Calculations on KLiNpSe3 (space group P21/m) with r2SCAN+rVV10 yield an electron effective mass along the b axis of 5.5 m₀.

Calculations on AgBi2CuO2Se2 (space group P-4m2) with r²SCAN yield a m_n* parallel to the (001) plane of 0.18 m₀ and an effective mass of electrons along the crystallographic c axis of 0.55 m₀.

With r2SCAN+rVV10, we obtain for AlF7Tl4 (space group C2/m) an electron effective mass along the b axis of 0.34 m₀, an effective mass of electrons at an angle of 3° to [10−1] of 1.6 m₀ and an effective mass of electrons at an angle of 13° to [101] of 5.3 m₀.

With r2SCAN+rVV10, we obtain for Ce2NaTe4Tl (space group P2/m) an electron effective mass along the b axis of 14 m₀, an effective mass of electrons at an angle of 19° to the crystallographic a axis of 19 m₀ and an electron effective mass at 19° from the normal to the ab plane of 47 m₀.

With r²SCAN, we obtain for O7Sm3Ta (space group C2221) an effective mass of electrons along the crystallographic c axis of 0.84 m₀, an electron effective mass along the b axis of 2.1 m₀ and an electron effective mass along the a axis of 3.7 m₀.

Calculations on C4H10Cu2I2N2 (space group C2/c) with r2SCAN+rVV10 yield an electron effective mass at 5° from the normal to the bc plane of 0.38 m₀, an electron effective mass along the b axis of 1.4 m₀ and an electron m* at 5° relative to the c axis of 1.6 m₀.

With r2SCAN+rVV10, we obtain for AlP3Sr3 (space group Pnma) an electron effective mass along the b axis of 0.19 m₀, an electron effective mass along the a axis of 0.71 m₀ and an effective mass of electrons along the crystallographic c axis of 1.1 m₀.

With r2SCAN+rVV10, we obtain for BaCs2PbSb2 (space group Pmc21) an electron effective mass along the a axis of 0.17 m₀, an effective mass of electrons along the crystallographic c axis of 2.0 m₀ and an electron effective mass along the b axis of 3.0 m₀.